Crystal; Space group; Method; Result
TiCrTe4; No. 12; r²SCAN+rVV10; exfoliation energy (E_exf) 21.23 meV/Å^2
1T-HfTe2; -; r²SCAN+rVV10; "exfoliation energy (E_exf) 20.1 meV/Å^2; exfoliation energy without dispersion correction 4.68 meV/Å^2"
Sn2Te5; C2/m; r²SCAN+rVV10; "exfoliation energy (E_exf) 24.3 meV/Å^2; exfoliation energy without dispersion correction 10.67 meV/Å^2"
Mn3Pb2O8; No. 12; r²SCAN+rVV10; exfoliation energy (E_exf) 32.46 meV/Å^2